First-principles data

* Ni2Si0.125Ge0.875O4 (Fd-3m), random alloy: HSE calculated band gap Eg 4.02 eV
* Sr2CuOsO6 (I4/m), (101) surface, ending in O over Sr and, on the other side, ending in Cu over O: r²SCAN mean surface energy γ 0.84 J m⁻², average isotropic surface stress (positive = tensile) -1.4 N/m